Simulation summary

Pt5InBi (P4/mmm), Pt_Bi⁰, 28-atom cell; r2SCAN+SOC; DOS within ~0.4 eV of E_F 0.585 states/eV per atom
YAu2Al4Si (P4/nmm), Al_Au⁰ (8-fold site), 32-atom cell; r2SCAN+SOC; DOS within ~0.4 eV of E_F 0.230 states/eV per atom
BaSrFeO4 (Cmcm), V_Sr⁰, 28-atom cell; HSE06; DOS within ~0.4 eV of E_F 0.058 states/eV per atom; spin polarization P close to the Fermi level 61.53 %; M_tot per cell 14 μB; maximum local spin moment 3.284 μB
Rh4Cu5 (I4/mmm); HSE03; DOS within ~0.4 eV of E_F 0.769 states/eV per atom
UBiTe (P4/nmm), neutral Bi vacancy, 24-atom cell; r²SCAN; DOS within ~0.4 eV of E_F 0.886 states/eV per atom; spin polarization P close to the Fermi level 79.95 %; M_tot per cell 22.02 μB; maximum local spin moment 2.667 μB
Sr2Ga3Al (P-6m2), Al_i⁰, 24-atom cell; HSE06; DOS within ~0.4 eV of E_F 0.350 states/eV per atom
Sb10Se3 (R-3m), Br substituting for Se (6-fold site), 1 in 12; TM; DOS within ~0.4 eV of E_F 0.210 states/eV per atom
LaNiO3 (R-3c), Cr_Ni, 1 in 8; PBEsol; DOS within ~0.4 eV of E_F 0.400 states/eV per atom; spin polarization P close to the Fermi level 16.72 %; M_tot per cell 3.931 μB; maximum local spin moment 1.800 μB
TaMnNi6 (P4/mmm); r2SCAN+rVV10; DOS within ~0.4 eV of E_F 0.558 states/eV per atom; spin polarization P close to the Fermi level -13.71 %; maximum local spin moment 3.831 μB
C15 TiCr2, Ca_Ti, 1 in 8; r²SCAN; DOS within ~0.4 eV of E_F 0.854 states/eV per atom
MnFe8Co3Ni4 (P4mm); PBEsol (remark: doubtful); DOS within ~0.4 eV of E_F 1.222 states/eV per atom; spin polarization P close to the Fermi level -7.78 %; G_VRH 97.71 GPa; Young's modulus (Voigt–Reuss–Hill average) 251.8 GPa; elastic stiffness c11 379.6 GPa; elastic stiffness c12 44.65 GPa
L12 TiAl3 (Pm-3m); PBEsol; DOS within ~0.4 eV of E_F 0.570 states/eV per atom